First-principles data

Compound; Symmetry; System; Theory; Remark; Ionisation energy [eV]; experimental value
orthorhombic CaO₄Sc₂; Pnma; (001) facet; DFT-r2SCAN; -; 6.0; -
Mg4ZnSe5; R3m; (11-20) surface; r2SCAN+rVV10; -; 6.2; -
trigonal BeCaO₂; P3₁21; (011̄2) facet; DFT-r2SCAN; -; 5.4; -
tetragonal AgFeS₂; I4̄2d; (100) facet; DFT-r2SCAN; -; 6.0; -
monoclinic AsSbTe₃; C2/m; (100) facet; r2SCAN+rVV10; -; 4.8; -
MgBeTe2; I-42d; (102) surface; r2SCAN+rVV10; -; 5.8; -
tetragonal MgP₂; P4₁2₁2; (001) facet; DFT-r2SCAN; -; 4.7; -
orthorhombic AsKO₃; P2₁2₁2₁; (001) facet; DFT-r2SCAN; -; 6.8; -
AlMoO3; P21/m; (001) surface; r2SCAN+U+rVV10; -; 5.7; -
alpha-AgS₂Sb; C2/c; (101) facet; r2SCAN+rVV10; -; 5.2; -
hexagonal TeZn; P6₄22; (101̄2) facet; r2SCAN+rVV10; -; 5.4; TeZn (phase not stated): ionisation energy = 5.76 eV (photothreshold)
orthorhombic O₇STe₂; Pmn2₁; (010) facet; r2SCAN+D4; -; 8.6; -
orthorhombic InS₃Sm; Pmc2₁; (010) facet; r2SCAN+rVV10; 4f levels left out; 6.7; -
monoclinic CdO₆Sr₂W; P2₁/c; (010) facet; DFT-r2SCAN; -; 6.2; -
tetragonal O₄SiZn₂; I4̄2d; (110) facet; r2SCAN+rVV10; -; 7.7; -
monoclinic Al₂Ge₂O₇; C2/c; (111̄) facet; DFT-r2SCAN; -; 8.1; -